[ωB97X-D3(BJ)] the reactant complex of the gas-phase ligand exchange TaHI4 + BH3 → TaH2I3 + BH2I, singlet: distance between the B and I atoms that become bonded in the reaction = 3.53 Å, B-I Mayer bond order (bond formed by the reaction) = 0.00
[r2SCAN] 3C-SiC:Mn (F-43m, [Mn] = 1.5×10²¹ cm⁻³, 3.12% of C sites), periodic array of neutral dopants, at the undoped r2SCAN lattice, second-lowest competing form, site symmetry -43m (remark: not checked against measurements): energy relative to the preferred form with site symmetry m = 1.15 eV, average first-shell distance around manganese = 2.145 Å, magnitude of the Mn off-centring from the lattice site = 0.00 Å, magnetic moment per dopant atom = 1.06 μ_B
[r2SCAN] HfSiO4 [I41/amd, No. 141], pair made of F replacing O and a vacancy on the O sublattice, defect charge of +3: average partial charge from Bader analysis of 2 oxygen atoms 1.7 Å away from the defect center = -1.48 e, Bader charge of one Si atom 1.8 Å from the defect center = 3.17 e, Bader charge of one Hf atom 3.0 Å from the defect center = 2.78 e, Bader charge of one O atom 3.1 Å from the defect center = -1.60 e, Bader charge of one Hf atom 3.1 Å from the defect center = 2.74 e, Bader charge of one O atom 3.2 Å from the defect center (lower value of the 2 types at that distance) = -1.60 e
[HSE06 on r2SCAN geometries] amorphous In-Ga-Zn-O (In:Ga:Zn = 3:1:1), O atom (bonded to 2 In and 2 Ga; 3.90 Å from the defect) at an O vacancy holding one H (charge +1; as H on metal; the missing O was bonded to 3 In; nearest metals In at 2.0 Å, In at 2.1 Å, In at 2.3 Å, Zn at 2.8 Å and Ga at 3.3 Å) (remark: such values missed their lab check; a learned potential made the glass; includes a lasting rearrangement of the glass): ¹⁷O quadrupole coupling constant (C_Q) = -3.73 MHz